DFT results

When Al2NbTi3 (P4/mmm) is calculated with revTPSS, the E_f is -0.3 eV/atom.
We ran PBEsol on InSbSeTe2 (C2) and found that its E_f is -0.1 eV/atom.
We ran r2SCAN on Cr3Zr4C2N5 (R3m) and found that its E_f is -1.2 eV/atom.
When IrHfSi (P-62m) is calculated with HSE06 (remark: doubtful: it includes the strain energy of another functional's geometry), the E_f is -1.2 eV/atom.
When MoTi3 (I4/mmm) is calculated with RPA@r2SCAN, the E_f is 0.1 eV/atom.
When VPO5 (P4/nmm) (initialized in the P4/n phase) is calculated with LDA (remark: doubtful: it includes the strain energy of another functional's geometry), the E_f is -2.6 eV/atom. In experiments on VPO5 (phase not stated), the formation enthalpy is -1658.5 kJ/mol (298 K).
We ran PBEsol on Zn3GeS2Se2 (Cmmm) and found that its E_f is -0.4 eV/atom.
When Zn2Ta3O8 (C2/m) is calculated with LDA, the E_f is -2.5 eV/atom.